Calculated properties

[r²SCAN] Sn3PbO8 (Pm, No. 6): electron effective mass = 0.17 m_e